Within HSE06 + transition-state theory with a kT/h prefactor, a regular Si-O bond near the interface of HfO2/SiO2 on Si0.75Ge0.25(001) strained to Si (0.5 Å into the amorphous SiO2 from interface 1, the upper (001) face of Si0.75Ge0.25 against SiO2, total charge 0, reaction: Si-O + H2O → Si-OH + H-O) (remark: one path at one site in one model; may include a change elsewhere in the stack; the end differs between HSE06 and r2SCAN; not checked against measurements) is found to have a log10(k$_{rev}$/s⁻¹) with zero-point energy correction at 125 °C of 1.9 and a log10(k$_{rev}$/s⁻¹) with zero-point energy correction at 400 °C of 6.6.
Within r2SCAN+rVV10 + transition-state theory with a kT/h prefactor, an O vacancy near the interface of amorphous HfO2 on amorphous In2O3 (0.3 Å into the amorphous In2O3 from interface 2, total charge 0, reaction: the O vacancy + H2 → 2 H on its cations) (remark: one path at one site in one model; an end point may not be fully relaxed; not checked against measurements) is found to have a log10(k$_{rev}$/s⁻¹) with zero-point energy correction at 125 °C of 4.3 and a log10(k$_{rev}$/s⁻¹) with zero-point energy correction at 400 °C of 8.0.
Within HISS + transition-state theory with a kT/h prefactor, a Si dangling bond (backed by three Si, a centre of the Pb family) near the interface of SiO$_{2}$ on Si$_{0.75}$Ge$_{0.25}$(110) with the in-plane lattice parameter of the Si$_{0.75}$Ge$_{0.25}$ fixed to that of Si (0.9 Å into the Si0.75Ge0.25 from interface 1, total charge 0, reaction: Si• + H2O → Si-OH + H) (remark: one path at one site in one model; the bonds that change differ from those named; the released atom ends up bonded, not free; not checked against measurements) is found to have a log10(k$_{rev}$/s⁻¹) with zero-point energy correction at 125 °C of 2.2 and a log10(k$_{rev}$/s⁻¹) with zero-point energy correction at 400 °C of 6.8.
Within r2SCAN + transition-state theory with a kT/h prefactor, vacant O site near the boundary between non-crystalline Al$_{2}$O$_{3}$ and non-crystalline InGa$_{3}$Zn$_{2}$O$_{8}$ (0.7 Å into the amorphous Al2O3 from interface 1, total charge 0, reaction: the O vacancy + H2 → 2 H on its cations) (remark: one path at one site in one model; not checked against measurements) is found to have a log10(k$_{rev}$/s⁻¹) with zero-point energy correction at 125 °C of -13.3 and a log10(k$_{rev}$/s⁻¹) with zero-point energy correction at 400 °C of -2.4.
Within r2SCAN+rVV10 + transition-state theory with a kT/h prefactor, vacant O site near the boundary between non-crystalline SiO$_{2}$ and non-crystalline InGaZnO$_{4}$ (5.9 Å into the amorphous SiO2 from interface 2, total charge 0, reaction: Si-Si + HF → Si-F + H-Si) (remark: one path at one site in one model; may include a change elsewhere in the stack; not checked against measurements) is found to have a log10(k$_{rev}$/s⁻¹) with zero-point energy correction at 125 °C of -12.1 and a log10(k$_{rev}$/s⁻¹) with zero-point energy correction at 400 °C of -1.6.
Within r2SCAN + transition-state theory with a kT/h prefactor, vacant O site near the boundary between non-crystalline HfO$_{2}$ and non-crystalline InGaZn$_{4}$O$_{7}$ (1.8 Å into the amorphous InGaZn4O7 from interface 1, total charge +1, reaction: H in the O vacancy → the vacancy + H on a nearby anion) (remark: one path at one site in one model; the products have a lower arrangement; not checked against measurements) is found to have a log10(k$_{rev}$/s⁻¹) with zero-point energy correction at 125 °C of 4.7 and a log10(k$_{rev}$/s⁻¹) with zero-point energy correction at 400 °C of 8.3.
Si_2O≡Si dangling bond near the Si(001)/HfSiO$_{4}$ interface (0.6 Å into the Si from interface 2, the lower (001) face of Si against HfSiO4, total charge 0, reaction: Si• + H2O → Si-OH + H) was studied in HSE06 + transition-state theory with a kT/h prefactor (remark: one path at one site in one model; the bonds that change differ from those named; the released atom ends up bonded, not free; the products have a lower arrangement; not checked against measurements), where its log10(k$_{rev}$/s⁻¹) with zero-point energy correction at 125 °C equals 5.0 and its log10(k$_{rev}$/s⁻¹) with zero-point energy correction at 400 °C equals 8.5.
a dangling bond on an N atom bonded to two Si, near the Si$_{3}$N$_{4}$–Si(001) interface (4.4 Å into the amorphous Si3N4 from interface 1, total charge 0, reaction: N• + H2 → N-H + H) was studied in HSE06 + transition-state theory with a kT/h prefactor (remark: one path at one site in one model; the products have a lower arrangement; not checked against measurements), where its log10(k$_{rev}$/s⁻¹) with zero-point energy correction at 125 °C equals 7.3 and its log10(k$_{rev}$/s⁻¹) with zero-point energy correction at 400 °C equals 9.8.
vacant O site near the boundary between non-crystalline Al$_{2}$O$_{3}$ and non-crystalline InGaZnO$_{4}$ (0.2 Å into the amorphous InGaZnO4 from interface 1, total charge +1, reaction: H in the O vacancy → the vacancy + H on a nearby anion) was studied in r2SCAN + transition-state theory with a kT/h prefactor (remark: one path at one site in one model; the products have a lower arrangement; not checked against measurements), where its log10(k$_{rev}$/s⁻¹) with zero-point energy correction at 125 °C equals 0.8 and its log10(k$_{rev}$/s⁻¹) with zero-point energy correction at 400 °C equals 6.0.
a regular Al-O bond near the interface of Al2O3 on As-terminated In0.5Ga0.5As(001) (1.0 Å into the amorphous Al2O3 from interface 1, the upper As-terminated (001) face of In0.5Ga0.5As against Al2O3, total charge 0, reaction: Al-O + H2O → Al-OH + H-O) was studied in r2SCAN + transition-state theory with a kT/h prefactor (remark: one path at one site in one model; the bonds that change differ from those named; not checked against measurements), where its log10(k$_{rev}$/s⁻¹) with zero-point energy correction at 125 °C equals -20.0 and its log10(k$_{rev}$/s⁻¹) with zero-point energy correction at 400 °C equals -6.3.
a regular O atom near the interface of amorphous Al2O3 on β-Ga2O3(-201) (3.1 Å into the amorphous Al2O3 from interface 1, total charge +1, reaction: O-H → H on another O, sought towards the channel's middle) was studied in r2SCAN + transition-state theory with a kT/h prefactor (remark: one path at one site in one model; not checked against measurements), where its log10(k$_{rev}$/s⁻¹) with zero-point energy correction at 125 °C equals 10.2 and its log10(k$_{rev}$/s⁻¹) with zero-point energy correction at 400 °C equals 11.6.
Within HISS + transition-state theory with a kT/h prefactor, a threefold-coordinated Si atom with one dangling bond and three Si neighbours, near the interface between Al$_{2}$O$_{3}$ and Si(001) (0.9 Å into the Si from interface 1, the upper (001) face of Si against Al2O3, total charge 0, reaction: Si• + HF → Si-F + H) (remark: one path at one site in one model; the released atom ends up bonded, not free; more than one step, with one saddle converged; not checked against measurements) is found to have a log10(k$_{rev}$/s⁻¹) with zero-point energy correction at 125 °C of 6.4 and a log10(k$_{rev}$/s⁻¹) with zero-point energy correction at 400 °C of 9.3.
Within HSE06 + transition-state theory with a kT/h prefactor, a Si dangling bond (backed by three Si, a centre of the Pb family) near the interface of (001) silicon with a Si$_{2}$N$_{2}$O overlayer (0.8 Å into the Si from interface 1, total charge +1, reaction: Si-H → bare Si + H in a nearby bond) (remark: one path at one site in one model; this method missed its lab check) is found to have a log10(k$_{rev}$/s⁻¹) with zero-point energy correction at 125 °C of 2.6 and a log10(k$_{rev}$/s⁻¹) with zero-point energy correction at 400 °C of 7.1.
Within r2SCAN + transition-state theory with a kT/h prefactor, an O vacancy near the interface of amorphous HfO2 on amorphous SiO2 (1.5 Å into the amorphous SiO2 from interface 1, total charge +2, reaction: H in the O vacancy + H on a nearby anion → the vacancy + H2) (remark: one path at one site in one model; more than one step, with one saddle converged; not checked against measurements) is found to have a log10(k$_{rev}$/s⁻¹) with zero-point energy correction at 125 °C of -5.2 and a log10(k$_{rev}$/s⁻¹) with zero-point energy correction at 400 °C of 2.4.
A Si dangling bond (backed by three Si, a model of the Pb1 centre) near the interface of SiO2 on Si(001) (0.6 Å into the Si from interface 2, total charge +1, reaction: Si-H → bare Si + H in a nearby bond) was studied in r2SCAN + transition-state theory with a kT/h prefactor (remark: one path at one site in one model; the same calculation in HSE06 missed its lab check), where its log10(k$_{rev}$/s⁻¹) with zero-point energy correction at 125 °C equals 5.6 and its log10(k$_{rev}$/s⁻¹) with zero-point energy correction at 400 °C equals 8.8.
Within HSE06 + transition-state theory with a kT/h prefactor, an O vacancy near the interface of amorphous HfO2 on amorphous Al2O3 (5.5 Å into the amorphous HfO2 from interface 1, total charge +2, reaction: H in the O vacancy + H on a nearby anion → the vacancy + H2) (remark: one path at one site in one model; not checked against measurements) is found to have a log10(k$_{rev}$/s⁻¹) with zero-point energy correction at 125 °C of 10.2 and a log10(k$_{rev}$/s⁻¹) with zero-point energy correction at 400 °C of 11.6.
a normal In-O bond near the interface of amorphous Al$_{2}$O$_{3}$ on bixbyite In$_{2}$O$_{3}$(001) (0.3 Å into the amorphous Al2O3 from interface 1, total charge 0, reaction: In-O + H2 → In-H + H-O) was studied in RPBE + transition-state theory with a kT/h prefactor (remark: one path at one site in one model; the bonds that change differ from those named; the products have a lower arrangement; not checked against measurements), where its log10(k$_{rev}$/s⁻¹) with zero-point energy correction at 125 °C equals 5.8 and its log10(k$_{rev}$/s⁻¹) with zero-point energy correction at 400 °C equals 8.9.
regular O site near the interface between amorphous InGa$_{3}$Zn$_{2}$O$_{8}$ and amorphous HfO$_{2}$ on top of it (3.4 Å into the amorphous HfO2 from interface 1, total charge +1, reaction: O-H → H on another O, sought towards the channel's middle) was studied in r2SCAN + transition-state theory with a kT/h prefactor (remark: one path at one site in one model; an end point may not be fully relaxed; may include a change elsewhere in the stack; the path dips below its end; not checked against measurements), where its log10(k$_{rev}$/s⁻¹) with zero-point energy correction at 125 °C equals 3.2 and its log10(k$_{rev}$/s⁻¹) with zero-point energy correction at 400 °C equals 7.4.
Within r2SCAN + transition-state theory with a kT/h prefactor, an N vacancy near the interface of pseudomorphic Al$_{0.25}$Ga$_{0.75}$N on GaN(0001) (1.0 Å into the Al0.25Ga0.75N from interface 1, the Ga face, (0001), of GaN against Al0.25Ga0.75N, total charge +2, reaction: H in the N vacancy → the vacancy + H on a nearby anion) (remark: one path at one site in one model; the products have a lower arrangement; not checked against measurements) is found to have a log10(k$_{rev}$/s⁻¹) with zero-point energy correction at 125 °C of 5.4 and a log10(k$_{rev}$/s⁻¹) with zero-point energy correction at 400 °C of 8.7.
vacant O site near the boundary between non-crystalline HfO$_{2}$ and non-crystalline InGaZnO$_{4}$ (6.7 Å into the amorphous InGaZnO4 from interface 2, total charge 0, reaction: the O vacancy + H2 → 2 H on its cations) was studied in RPBE + transition-state theory with a kT/h prefactor (remark: one path at one site in one model; may include a change elsewhere in the stack; the products have a lower arrangement; not checked against measurements), where its log10(k$_{rev}$/s⁻¹) with zero-point energy correction at 125 °C equals 2.8 and its log10(k$_{rev}$/s⁻¹) with zero-point energy correction at 400 °C equals 7.2.
a C dangling bond back-bonded to three Si atoms near the interface of SiO$_{2}$ on the polar faces of 4H-SiC (model 3) (0.8 Å into the 4H-SiC from interface 2, the C face, (000-1), of 4H-SiC against SiO2, total charge 0, reaction: C• + H2 → C-H + H) was studied in LC-ωPBE + transition-state theory with a kT/h prefactor (remark: one path at one site in one model; the same calculation in HSE06 missed its lab check), where its log10(k$_{rev}$/s⁻¹) with zero-point energy correction at 125 °C equals 8.8 and its log10(k$_{rev}$/s⁻¹) with zero-point energy correction at 400 °C equals 10.7.
an Ga3≡As• dangling bond near the HfO$_{2}$/GaAs(110) interface (1.3 Å into the GaAs from interface 1, the upper (110) face of GaAs against HfO2, total charge 0, reaction: As• + H2 → As-H + H) was studied in LC-ωPBE + transition-state theory with a kT/h prefactor (remark: one path at one site in one model; the released atom ends up bonded, not free; an end point may not be fully relaxed; not checked against measurements), where its log10(k$_{rev}$/s⁻¹) with zero-point energy correction at 125 °C equals 10.9 and its log10(k$_{rev}$/s⁻¹) with zero-point energy correction at 400 °C equals 11.9.
regular O site near the interface between amorphous InGaZn$_{4}$O$_{7}$ and amorphous Al$_{2}$O$_{3}$ on top of it (2.1 Å into the amorphous Al2O3 from interface 2, total charge +1, reaction: O-H → H on another O, sought towards the channel's middle) was studied in HSE06 + transition-state theory with a kT/h prefactor (remark: one path at one site in one model; the products have a lower arrangement; not checked against measurements), where its log10(k$_{rev}$/s⁻¹) with zero-point energy correction at 125 °C equals 5.2 and its log10(k$_{rev}$/s⁻¹) with zero-point energy correction at 400 °C equals 8.6.
a Ge•(Si₂Ge) dangling bond near the relaxed Si$_{0.5}$Ge$_{0.5}$(001)/SiO$_{2}$ boundary (0.5 Å into the Si0.5Ge0.5 from interface 2, total charge 0, reaction: Ge• + H2 → Ge-H + H) was studied in LC-ωPBE + transition-state theory with a kT/h prefactor (remark: one path at one site in one model; the released atom ends up bonded, not free; the same calculation in HSE06 missed its lab check), where its log10(k$_{rev}$/s⁻¹) with zero-point energy correction at 125 °C equals -4.6 and its log10(k$_{rev}$/s⁻¹) with zero-point energy correction at 400 °C equals 2.8.